Task: estimate the DFT (PBEsol) result for hexagonal MoTiN₂ (P6̄m2).
Answer: C13 147.9 GPa, C33 593.2 GPa, C44 88.99 GPa and Hill-averaged Poisson ratio 0.386